DFT results

MgGePAs (R3m) was studied in GGA-PBE (remark: doubtful), where its mean Fermi speed equals 3.186 10⁵ m/s. LaSnPd2 (P4/mmm) was studied in GGA-PBE (remark: doubtful), where its mean Fermi speed equals 5.269 10⁵ m/s. PdAgCuBi (P3m1) was studied in LAK (remark: doubtful), where its mean Fermi speed equals 8.210 10⁵ m/s. Within GGA-PBE, Mg (Im-3m) (remark: doubtful) is found to have a mean Fermi speed of 11.71 10⁵ m/s and an E − E(P63/mmc) of 15.29 meV per atom. Cu3Au-type Ni3Pt was studied in GGA-PBE (remark: doubtful), where its mean Fermi speed equals 2.369 10⁵ m/s. Within GGA-PBE, hcp Zn (P6_3/mmc) (+2% uniaxial strain parallel to [0001]) (remark: doubtful) is found to have a mean Fermi speed of 14.58 10⁵ m/s and a strain energy per atom of 1.964 meV per atom. Within GGA-PBE, CaSn (Cmcm) (+2% strain along the [001] axis, no transverse cell relaxation) (remark: doubtful) is found to have a mean Fermi speed of 3.930 10⁵ m/s. Within GGA-PBE, BaHfO2 (R3m) is found to have a mean Fermi speed of 1.906 10⁵ m/s. rock-salt AgF (Fm-3m) (under biaxial strain of -1% in the (110) plane) was studied in AM05, where its mean Fermi speed equals 2.129 10⁵ m/s, its strain energy per atom equals -0.318 meV per atom and its average in-plane normal stress (+ tensile, − compressive) equals 0.221 GPa. Within LDA, L10 NiCu (-1% uniaxial strain parallel to [110]) is found to have a mean Fermi speed of 2.986 10⁵ m/s, a strain energy per atom of 0.366 meV per atom and a uniaxial normal stress (compression negative) of -1.054 GPa. MnNi3 (Pm-3m) ((110) in-plane biaxial strain of +1.6%, no out-of-plane cell relaxation) was studied in LDA, where its mean Fermi speed equals 1.926 10⁵ m/s, its spin polarization near EF equals 16.41 %, its maximum spin magnetic moment on a single atom equals 2.806 Bohr magnetons, its strain energy per atom equals 8.590 meV per atom and its average in-plane normal stress (+ tensile, − compressive) equals 8.101 GPa. In experiments on unstrained MnNi3 (Pm-3m), the ordered moment is 3.18 μB (for Mn, ordered alloy, average Mn moment). Within GGA-PBEsol, AlVGe2 (R3m) (at 10 GPa) is found to have a mean Fermi speed of 2.430 10⁵ m/s.